Simulation summary

| formula | space group | theory | remark | result |
|---|---|---|---|---|
| Ti2ZrAl4O12 | No. 148 | rigid-ion Morse (force field) | - | C44 128.0 GPa; highest zone-center phonon frequency of the computed cell 893.2 cm-1; mixing enthalpy with respect to R-3 Al4Ti3O12 and R-3 Al4Zr3O12 -22.59 meV per atom; ν_H 0.292; polycrystalline longitudinal elastic wave velocity v_l 9.750 km/s; shear sound speed (polycrystalline) 5.286 km/s |
| PtKO6I | No. 149 | MACE-MPA-0 (machine-learned potential) | - | C44 13.56 GPa; ν_H 0.285; polycrystalline longitudinal elastic wave velocity v_l 3.900 km/s; shear sound speed (polycrystalline) 2.139 km/s; θ_D from elastic constants 280.6 K |
| HgNaCsF6 | No. 149 | SevenNet-l3i5 (machine-learned potential) | doubtful: the cell is unstable against strain in DFT | C44 7.03 GPa; ν_H 0.319; polycrystalline longitudinal elastic wave velocity v_l 2.374 km/s; shear sound speed (polycrystalline) 1.224 km/s; θ_D from elastic constants 146.2 K |
| ZnSr2O2I2 | No. 139 | MACE-MPA-0+D3(BJ) (machine-learned potential) | - | C44 23.10 GPa; ν_H 0.196 |
| Ni3PdSr2As4 | No. 115 | MACE-MPA-0 (machine-learned potential) | - | C44 44.09 GPa; ν_H 0.301 |
| MgLaSn | I4/mmm | PET-OMat-S (machine-learned potential) | - | C44 26.27 GPa; ν_H 0.231; polycrystalline longitudinal elastic wave velocity v_l 4.161 km/s; shear sound speed (polycrystalline) 2.462 km/s; θ_D from elastic constants 264.1 K |
| Zr4NbZn3 | P4/mmm | SevenNet-0 (machine-learned potential) | doubtful: it relaxed to a cell whose proportions differ from the given one's by over 8% | C44 19.75 GPa; ν_H 0.448 |
| PtFeSc2 | No. 123 | PET-OMat-S (machine-learned potential) | - | C44 50.22 GPa; ν_H 0.326; polycrystalline longitudinal elastic wave velocity v_l 4.697 km/s; shear sound speed (polycrystalline) 2.386 km/s; θ_D from elastic constants 312.9 K |
| MnYGe | No. 129 | MACE-MPA-0 (machine-learned potential) | - | C44 46.44 GPa; ν_H 0.253; polycrystalline longitudinal elastic wave velocity v_l 4.500 km/s; shear sound speed (polycrystalline) 2.587 km/s; θ_D from elastic constants 318.1 K |
| GaRh2CaSi | No. 129 | MACE-MPA-0 (machine-learned potential) | - | C44 37.03 GPa; ν_H 0.352; polycrystalline longitudinal elastic wave velocity v_l 4.910 km/s; shear sound speed (polycrystalline) 2.345 km/s; θ_D from elastic constants 302.3 K |
| LaScNiP2 | P63mc | MACE-MPA-0 (machine-learned potential) | - | C44 66.64 GPa; ν_H 0.264; polycrystalline longitudinal elastic wave velocity v_l 5.900 km/s; shear sound speed (polycrystalline) 3.339 km/s; θ_D from elastic constants 414.5 K |
| CuPd7P2 | No. 139 | PET-MAD-S 1.6 (machine-learned potential) | - | C44 48.61 GPa; ν_H 0.340; polycrystalline longitudinal elastic wave velocity v_l 4.718 km/s; shear sound speed (polycrystalline) 2.323 km/s; θ_D from elastic constants 316.1 K |
| Y5Te | No. 123 | PET-OMat-S (machine-learned potential) | - | C44 30.33 GPa; ν_H 0.290; polycrystalline longitudinal elastic wave velocity v_l 3.674 km/s; shear sound speed (polycrystalline) 1.996 km/s; θ_D from elastic constants 211.3 K |
| Cs2NaLiTe2 | P-4m2 | DFT (r2SCAN) | - | C44 5.34 GPa; ν_H 0.298; polycrystalline longitudinal elastic wave velocity v_l 2.622 km/s; shear sound speed (polycrystalline) 1.406 km/s; θ_D from elastic constants 138.6 K |
| CrTiZrN3 | I4mm | PET-OMat-S (machine-learned potential) | - | C44 91.54 GPa; ν_H 0.267; polycrystalline longitudinal elastic wave velocity v_l 7.935 km/s; shear sound speed (polycrystalline) 4.472 km/s; θ_D from elastic constants 678.3 K |
| RbMnVCl6 | P312 | SevenNet-l3i5 (machine-learned potential) | - | C44 7.12 GPa; ν_H 0.313; polycrystalline longitudinal elastic wave velocity v_l 3.353 km/s; shear sound speed (polycrystalline) 1.749 km/s; θ_D from elastic constants 188.3 K |
| LaIrAl | P-62m | PET-OMat-S (machine-learned potential) | - | C44 48.30 GPa; ν_H 0.353; polycrystalline longitudinal elastic wave velocity v_l 3.954 km/s; shear sound speed (polycrystalline) 1.887 km/s; θ_D from elastic constants 228.6 K |
| Zn4SSeTe2 | No. 121 | PET-MAD-S 1.6 (machine-learned potential) | - | C44 36.25 GPa; ν_H 0.288; polycrystalline longitudinal elastic wave velocity v_l 4.159 km/s; shear sound speed (polycrystalline) 2.269 km/s; θ_D from elastic constants 258.8 K |
| CoTi4Ge3 | No. 140 | SevenNet-0 (machine-learned potential) | - | C44 21.96 GPa; ν_H 0.382; polycrystalline longitudinal elastic wave velocity v_l 5.489 km/s; shear sound speed (polycrystalline) 2.396 km/s; θ_D from elastic constants 325.5 K |
| SnZnAg2S4 | No. 121 | DFT-PBEsol | - | C44 26.25 GPa; ν_H 0.370; polycrystalline longitudinal elastic wave velocity v_l 4.305 km/s; shear sound speed (polycrystalline) 1.958 km/s; θ_D from elastic constants 233.7 K |
| Bi3Se3O | No. 176 | DFT-PBEsol | - | C44 0.99 GPa; ν_H 0.400 |
| MoW2Pt12 | I4/m | EAM (force field) | - | C44 57.62 GPa; highest zone-center phonon frequency of the computed cell 163.7 cm-1; mixing enthalpy with respect to I4/m MoPt4 and I4/m WPt4 -0.614 meV per atom; ν_H 0.415; polycrystalline longitudinal elastic wave velocity v_l 3.759 km/s; shear sound speed (polycrystalline) 1.435 km/s |
| Zn2Fe | No. 141 | MACE-MPA-0 (machine-learned potential) | - | C44 72.02 GPa; ν_H 0.318; polycrystalline longitudinal elastic wave velocity v_l 4.726 km/s; shear sound speed (polycrystalline) 2.439 km/s; θ_D from elastic constants 343.4 K |
| LaZr8 | I4/mmm | PET-OMAD-S (machine-learned potential) | - | C44 33.28 GPa; ν_H 0.420; polycrystalline longitudinal elastic wave velocity v_l 3.619 km/s; shear sound speed (polycrystalline) 1.344 km/s; θ_D from elastic constants 159.1 K |
| Ni4Pt4Mg | No. 139 | DFT (r2SCAN) | doubtful | C44 126.8 GPa; highest zone-center phonon frequency of the computed cell 359.8 cm-1; ν_H 0.306; polycrystalline longitudinal elastic wave velocity v_l 4.639 km/s; shear sound speed (polycrystalline) 2.451 km/s; θ_D from elastic constants 343.9 K |
| Pt2CoZr | No. 139 | EAM (force field) | - | C44 47.37 GPa; ν_H 0.407; polycrystalline longitudinal elastic wave velocity v_l 3.998 km/s; shear sound speed (polycrystalline) 1.585 km/s; θ_D from elastic constants 213.3 K |
| V4AlSe8 | F-43m | DFT-PBEsol | - | C44 49.78 GPa; maximum local spin moment 1.194 μB; ν_H 0.259; polycrystalline longitudinal elastic wave velocity v_l 4.811 km/s; shear sound speed (polycrystalline) 2.743 km/s; θ_D from elastic constants 337.0 K |
| Pd2Co3Fe | No. 164 | MACE-MPA-0 (machine-learned potential) | - | C44 63.90 GPa; ν_H 0.320; polycrystalline longitudinal elastic wave velocity v_l 5.275 km/s; shear sound speed (polycrystalline) 2.717 km/s; θ_D from elastic constants 386.6 K |
| SnIn3 | No. 139 | DFT-PBEsol | - | C44 10.52 GPa |
| Hf4C2SbAs | No. 187 | PET-MAD-S 1.6 (machine-learned potential) | - | C44 129.1 GPa; ν_H 0.229; polycrystalline longitudinal elastic wave velocity v_l 4.904 km/s; shear sound speed (polycrystalline) 2.909 km/s; θ_D from elastic constants 377.2 K |
| Al2Cr3WC2 | No. 156 | PET-OMat-S (machine-learned potential) | - | C44 110.6 GPa; ν_H 0.241; polycrystalline longitudinal elastic wave velocity v_l 6.656 km/s; shear sound speed (polycrystalline) 3.890 km/s; θ_D from elastic constants 564.2 K |
| MoIr2Al | P4/mmm | PET-OMAD-S (machine-learned potential) | - | C44 184.8 GPa; ν_H 0.261; polycrystalline longitudinal elastic wave velocity v_l 5.603 km/s; shear sound speed (polycrystalline) 3.187 km/s; θ_D from elastic constants 437.9 K |